Simulation summary

- half-Heusler YNiSb, +2.4% biaxial strain in the (001) plane: PBEsol (remark: doubtful: the gap is so narrow that the bands may be crossed or inverted) calculated band-gap energy 0.13 eV
- strontium bromide (space group Fm-3m), on the lattice of SrCl2: PBEsol calculated band-gap energy 4.06 eV
- cubic antiperovskite Ca₃NSb, +3.6% uniaxial strain along [001], other dimensions held: PBEsol calculated band-gap energy 0.27 eV
- Ga3P2N (space group I-4m2): PBE0@PBE calculated band-gap energy 1.75 eV
- cubic BAs (space group F-43m), at 6 GPa: PBE0@PBE calculated band-gap energy 2.41 eV [measured: BAs (zincblende, F-43m) at ambient pressure: band gap = 1.82 eV]
- γ-CuBr (space group F-43m): PBEsol0 calculated band-gap energy 2.21 eV [measured: band gap = 3.05 eV (zinc blende, 298 K)]
- LaCu2 (space group P6/mmm): MS2 calculated band-gap energy 0.00 eV
- zinc(II) oxide (space group F-43m), +2.25% biaxial strain in the (001) plane, other dimensions held: GW (G0W0 from PBE) calculated band-gap energy 1.63 eV [measured: unstrained ZnO (zinc blende, F-43m): band gap = 3.27 eV]